DFT results

Crystal, Space group, System, Theory, Remark, Result
"β-Si3N4(10-10) (NH2: 4.5 nm⁻², NH: 4.5 nm⁻²)", -, "band of the N-H stretch of NH bonded to two Si (6 modes per cell), 1.3 nm² cell", PBEsol, not checked against measurements, "infrared intensity (per cell, field normal to the surface) 19 km/mol"
NH3* decomposition to NH2* and H* on the (111) face of iridium carrying 3.1 acetylacetonate groups per square nanometer, -, "1.61 nm² cell, acac: acetylacetonate", RPBE//rev-vdW-DF2, "not checked against measurements; the layer rearranges into a higher form than its reference, and a lower one may exist; the layer rearranges into a lower form than its reference; the layer has a lower arrangement that the search missed; the search may have missed a lower arrangement of the layer", reaction energy (each species adsorbed separately) 0.84 eV
4H-SiC, -, "nickel interstitial (Ni(i)), with the pure elements as reservoirs", HSE06, a lower state may be missing; a hybrid suits this metal reservoir poorly; not checked against measurements, formation energy with Fermi level in mid gap 3.55 eV; most stable charge with Fermi level in mid gap 0.00 e; formation energy with Fermi level at valence band top (charge +2) 2.45 eV; formation energy with Fermi level at valence band top (charge +1) 2.87 eV; formation energy with Fermi level at valence band top (charge 0) 3.55 eV
amorphous In-Zn oxide (In:Zn = 2:1), -, "O atom (bonded to 2 In and 2 Zn; 2.99 Å from the defect) at interstitial H (charge -1; as a hydroxyl; nearest metals In at 2.6 Å, Zn at 2.7 Å, In at 2.7 Å, In at 2.7 Å and Zn at 2.8 Å)", r2SCAN, "not checked against measurements; a learned potential made the glass; it may ionize in a larger cell; metals trap two of the electrons, and in HSE06 such forms are almost never as stable as charge +1; without the cell's charged background, about 0.2 eV higher per unit of positive charge; with the core hole its sign may differ", initial-state O 1s binding-energy shift (relative to its element's mean in the defect-free film) -0.50 eV; initial-state O 1s binding-energy shift (relative to the same atom without the defect) -0.15 eV
"Al–Ca pair (neutral atoms, isolated)", -, "lowest electronic state found, relative to the separate atoms", scalar-relativistic r²SCAN, not checked against measurements, interaction energy (1.6 Å apart) 8.445 eV; interaction energy (1.8 Å apart) 4.420 eV; interaction energy (2 Å apart) 1.963 eV; interaction energy (2.2 Å apart) 0.493 eV; interaction energy (2.4 Å apart) -0.318 eV; interaction energy (2.6 Å apart) -0.674 eV
the gas-phase dissociative ionization e⁻ + (CF3)2CHOH → CF3CH(CF2)OH + F⁺ + 2 e⁻, -, parent molecule: hexafluoroisopropanol, r²SCAN-D4//ωB97X-D3(BJ), -, thermochemical threshold energy at 0 K 22.70 eV
first transition state in the aqueous oxidation of the Ge-Si bond of Ge(SiH3)(OH)2-SiH3 (a cluster model of SiGe) by H2O2, -, "1 further explicit water, etchant at 1 mol/L, multistep oxidation; at this point: Si-O forms and 2 H transfers", B3LYP-D4/C-PCM, -, Ge-Si distance (bond to the leaving group) 2.429 Å; magnitude of the imaginary frequency 701 cm-1
diamond cubic Si, Fd-3m, "As on Si's site next to C on Si's site, charge -1, atom: Si with 1 C at 1.87 Å and 3 Si at 2.34 to 2.42 Å, 1.9 Å from the defect", r²SCAN ΔSCF, such values missed their lab check; one k-point can split like atoms by about 0.3 eV; the frozen core may make Si's shifts 10 to 20% too large, core-level Si 2p binding-energy shift (relative to the perfect crystal) -0.01 eV; initial-state part of the Si 2p shift (relative to the perfect crystal) -0.07 eV; final-state (screening) part of the Si 2p shift (relative to the perfect crystal) 0.06 eV
Cl_O defect in a-In-Ga-Zn-O with a cation ratio of In:Ga:Zn = 1:1:2, -, "mean over sites, Fermi level at the conduction band minimum, against ½Cl2 and ½O2", DD-PBE0, a learned potential made the glass; not checked against measurements, formation energy (charge +1) 2.07 eV
"Sr-substituted ZnO in the zinc blende structure, with a Sr cation site fraction of 4.17%", -, "stress-free, one quasi-random Zn46Sr2O48 cell", r2SCAN, not checked against measurements, lattice constant a 4.588 Å
substitutional Mn on the Si site at the (112)[1-10] symmetric tilt grain boundary of C11b MoSi2, -, 1.22 solute atoms per nm², RPBE, not checked against measurements, segregation energy from the same sort of site in bulk MoSi2 (negative if bound) (most stable site) -0.74 eV
"H-covered Ge(001)-2×1, strained by +1.5% in its plane", -, "reaction H* + H* → H2(g) (recombinative desorption) at neighbouring atoms of two dimers in one row (Ge-H and Ge-H), 2.64 nm² cell", HSE06-D3(BJ)//r²SCAN+rVV10, not checked against measurements, "reaction energy (to the separated products) 1.68 eV; reaction energy (to the adsorbed products, before desorption) 1.61 eV; desorption energy of the gaseous product 0.08 eV"
SiCl2/Ti5Si3(0001) with mixed Si/Ti termination, -, -, detailed balance with unit sticking on r²SCAN+rVV10//rev-vdW-DF2, "the same calculation in rev-vdW-DF2 missed its lab check on binding energies; run without spin, with rev-vdW-DF2's change with spin added; the program warned about an electronic state; some starts fell apart, so it may be short-lived", log10 of the desorption rate constant in s⁻¹ (200 °C) -23.1; log10 of the desorption rate constant in s⁻¹ (300 °C) -16.0; log10 of the desorption rate constant in s⁻¹ (400 °C) -11.1
amorphous In-Ga-Zn-O (In:Ga:Zn = 4:2:3), -, "O atom (bonded to 2 In and 2 Zn at 1.94 to 2.28 Å), defect-free, quenched sample 1", HSE06 on r²SCAN geometries, such values missed their lab check; a learned potential made the glass, quadrupole coupling C_Q of ¹⁷O 1.90 MHz
gas-phase reaction AlCl(OiPr)2 → Al(OiPr)2 + Cl, -, -, a collision-limit estimate on ωB97M-V//PBE0-D3(BJ), not checked against measurements, log10 of an upper bound on the high-pressure rate constant in s⁻¹ (200 °C) -38.8; log10 of an upper bound on the high-pressure rate constant in s⁻¹ (300 °C) -29.0; log10 of an upper bound on the high-pressure rate constant in s⁻¹ (400 °C) -22.1
"freestanding (111)-oriented ZrO2 thin film 4 cation layers thick, cut from the ferroelectric orthorhombic Pca2_1 phase", -, "polar axis c, bare", r²SCAN+rVV10, this method missed its lab check, change from the bulk in the spacing between cation layers 1 and 2 (counted from the polarization's positive face) -0.5 %; change from the bulk in the spacing between cation layers 2 and 3 (counted from the polarization's positive face) 0.7 %; change from the bulk in the spacing between cation layers 3 and 4 (counted from the polarization's positive face) 0.1 %
"B–Ir pair (neutral atoms, isolated)", -, "lowest electronic state found, relative to the separate atoms", scalar-relativistic MP2, "not checked against measurements; lacks spin-orbit coupling, which matters here", interaction energy (1.3 Å apart) 0.775 eV
B1-phase Ga0.75Sc0.25N with Y occupying 4.17% of cation sites, -, "stress-free, one quasi-random Ga34Sc12Y2N48 cell", r²SCAN+rVV10, the same calculation in HSE06 missed its lab check, computed band gap (counting any defect levels) 1.82 eV
an intermediate of the gas-phase reaction SiCl(CH3)3 + Si(NH2)4 → Si(CH3)3(NH2) + SiCl(NH2)3, -, "singlet, whose only reacting bonds are the old Si-N and the new Si-N; second reactant: a molecular model of an amino group; surface modeled: silicon nitride", PBE0-D3(BJ)//ωB97X-D3(BJ), not checked against measurements, enthalpy at 298 K relative to the separated reactants 0.8 kJ/mol
the aqueous cleavage of the Si-Si bond of Si(BH3⁻)(SiH3)(OH)-SiH3 (a cluster model of silicon with boron) by OH⁻, -, "3 further explicit waters, etchant at 1 mol/L, an alternative to the lowest path found, direct path with no adduct", r²SCAN-D4/SMD//B3LYP-D4, this method missed its lab check; continuum solvation is poor at so high a charge, Gibbs energy barrier at 25 °C (largest rise from the reactants or any minimum reached first) 75.3 kJ/mol
BaSnO3 (perovskite), -, "(111) film at -2% biaxial strain, space group C2/c", PBEsol, not checked against measurements; its symmetry isn't settled, "lowest zone-center optical phonon (20-atom cell, no LO-TO splitting) 27 cm-1; highest zone-center optical phonon (20-atom cell, no LO-TO splitting) 764 cm-1"
Mo impurity at the (11-22) symmetric tilt boundary with [1-100] tilt axis in hexagonal close-packed Ru, -, one solute atom per 0.95 nm², PBEsol, only its sign in r2SCAN was checked against measurements, Rice-Wang change in the work of separation per solute atom (negative if embrittling) (solute left where the cleavage finds it) 0.18 eV
gas-phase dissociative ionization e⁻ + TiF4(NCMe) → TiF4⁺ + MeCN + 2 e⁻, -, NCMe: acetonitrile, B2GP-PLYP-D3(BJ)//ωB97X-D3(BJ), not checked against measurements, thermochemical threshold energy at 0 K 14.96 eV
the gas-phase ion-pair formation e⁻ + AlMe2(OMe) → AlMe2⁺ + OCH3⁻ + e⁻, -, -, B2GP-PLYP-D3(BJ)//ωB97X-D3(BJ), not checked against measurements, thermochemical threshold energy at 0 K 9.61 eV
monoclinic Al7 Ga1 N8, Cm, "tungsten incorporated on the gallium sublattice (W(Ga)), an ordered alloy", r2SCAN, this charge state isn't settled, Bader charge of the W atom (defect charge 0) 1.53 e
gas-phase reaction NbMe5 + NH3 → NbMe4(NH2) + CH4, -, -, PBE0-D3(BJ), not checked against measurements, reaction enthalpy at 298 K -99.0 kJ/mol; reaction entropy at 298 K and 1 bar -12 J/(mol K)
amorphous In-Ga-Zn oxide (In:Ga:Zn = 1:1:4), -, "12 In atoms, defect-free, quenched sample 4", r2SCAN, not checked against measurements; a learned potential made the glass, "mean initial-state In 1s binding-energy shift (of the 5 bonded to 5 O, relative to the mean of all) -0.07 eV; mean initial-state In 1s binding-energy shift (of the 7 bonded to 6 O, relative to the mean of all) 0.05 eV"
amorphous In-Ga-Zn oxide (In:Ga:Zn = 5:1:6), -, "O atom (bonded to 1 In, 1 Ga and 2 Zn; 2.84 Å from the defect) at an O vacancy holding one H (charge -1; as H on metal; the missing O was bonded to 1 In, 1 Ga and 2 Zn; nearest metals Zn at 1.9 Å, Ga at 1.9 Å, In at 2.2 Å, Zn at 2.3 Å and Zn at 3.4 Å)", r2SCAN, "such values missed their lab check; a learned potential made the glass; it may ionize in a larger cell; metals trap two of the electrons, and in HSE06 such forms are almost never as stable as charge +1", quadrupole coupling C_Q of ¹⁷O 4.24 MHz; field-gradient asymmetry η 0.57
glassy InGaZnO4, -, "In atom (bonded to 5 O and 1 H; to 6 O without the defect; 1.98 Å from the defect) at an O vacancy holding one H (charge -1; as H on metal; the missing O was bonded to 2 In, 1 Ga and 1 Zn; nearest metals In at 2.1 Å, Ga at 2.1 Å, Zn at 2.2 Å, In at 2.3 Å and Zn at 3.3 Å)", r2SCAN, "not checked against measurements; a learned potential made the glass; it may ionize in a larger cell; metals trap two of the electrons, and in HSE06 such forms are almost never as stable as charge +1; without the cell's charged background, about 0.2 eV higher per unit of positive charge; with the core hole its sign may differ", initial-state In 1s binding-energy shift (relative to its element's mean in the defect-free film) 0.11 eV; initial-state In 1s binding-energy shift (relative to the same atom without the defect) 0.10 eV
gas-phase dissociation CH2FCF3⁻ (much stretched) → CH2FCF2⁻ (as loosely held pieces) + F, -, "parent molecule: 1,1,1,2-tetrafluoroethane", ωB97M-V//ωB97X-D3(BJ), not checked against measurements; the ion is at best metastable, dissociation energy at 0 K 2.62 eV
β-Ga2O3, -, "carbon incorporated on the oxygen sublattice (C(O)), charge +1, spin 1/2, on the O site with 3 Ga at a mean 1.87 Å, about Cs symmetry, nucleus: O with 3 Ga at 1.84 to 1.96 Å, 3.2 Å from the atom with the most spin, mean of 2 alike", HSE06, this charge is never the stable one, net p spin on the atom (in its PAW sphere) 0.022 electrons
HfSi2, Cmcm, 0.2 at.% excess Si, PBEsol + dilute-defect thermodynamics, the same calculation in r2SCAN missed its lab check on diffusion in compounds; a lower path may exist, "effective activation energy at 300 °C of diffusion by the Hf vacancy, formation plus migration (along b) 6.49 eV; effective activation energy at 300 °C of diffusion by the Hf interstitial, formation plus migration (along b) 11.19 eV"